First-principles data

Formula, Symmetry, Case, Method, Remark, Result
rhombohedral NaLi2BiBr6, R3, -, AM05, -, theoretical Eg 3.31 eV
double perovskite NaLa2TaO6, -, +2.25% shear deformation between [010] and [100], HSE06, -, theoretical Eg 5.73 eV
tetragonal CsK4CuO2Se, P4/mmm, -, PBEsol, -, "c33 62.36 GPa; c44 6.30 GPa; polycrystalline Poisson's ratio ν (Hill average) 0.308; longitudinal wave velocity of the polycrystalline aggregate 3.674 km/s; speed of sound (shear waves, polycrystal) 1.935 km/s; Debye temperature ΘD from the average sound velocity 211.1 K"
Hf2CSb, P63/mmc, -, OFR2, -, electronic DOS in a window of about ±0.2 eV centered on the Fermi energy 0.462 states/eV per atom
In2AlBAs4, Amm2, -, r2SCAN, -, softest optical mode frequency at q = 0 (negative if unstable) 48.21 cm⁻¹
tetragonal MoRh2Al, P4/mmm, -, PBEsol, -, room-temperature resistivity 8.8 micro-ohm cm
triclinic Bi4O7, P-1, -1% biaxial strain parallel to (001), PBEsol, doubtful, direction-averaged optical dielectric constant 7.165; zero-frequency electronic refractive index (directional average) 2.677
hexagonal SrHOI, P63mc, external pressure of 1.5 GPa, HSE06, -, theoretical Eg 4.79 eV
rhombohedral KLi2Sb, R3m, -, r2SCAN, -, mean atomic volume 30.4 Å³ per atom
orthorhombic Ba2CuO3, Immm, +0.75% biaxial strain parallel to (001), HSE06, -, mean atomic volume 17.1 Å³ per atom
Al2SbAs, P4/mmm, -1.2% uniaxial strain along [110], HSE06, doubtful, softest optical mode frequency at q = 0 (negative if unstable) -111.7 cm⁻¹
rhombohedral Mg2HgZn2O5, R3m, external pressure of 3 GPa, r2SCAN, -, unit-cell parameter a 3.238 angstrom; unit cell dimension c 41.19 angstrom; density 6.129 g/cm³; average distance from each atom to its closest neighbor 1.969 angstrom; distance from oxygen to the closest atom in its first coordination shell 1.915 angstrom; longest center-to-vertex distance in the O coordination polyhedron 2.215 angstrom
tetragonal La3GaO, P4/mmm, -, r2SCAN, -, formation energy -1.43 eV atom⁻¹
tetragonal Zr4RuPd, P4/mmm, -, r2SCAN, -, ρph(300 K) in the ab plane 27.18 micro-ohm cm; c-axis ρe-ph at 300 K 54.77 micro-ohm cm; λep 0.591; electron MFP at 300 K 5.034 nm
orthorhombic BaCa2S3, Immm, -, HSE06, -, softest optical mode frequency at q = 0 (negative if unstable) 90.01 cm⁻¹
hexagonal ordered W0.5Mo0.5Si, P-6m2, -, r2SCAN, -, unit-cell parameter a 3.128 angstrom; unit cell dimension c 6.984 angstrom; density 9.428 g/cm³; average distance from each atom to its closest neighbor 2.506 angstrom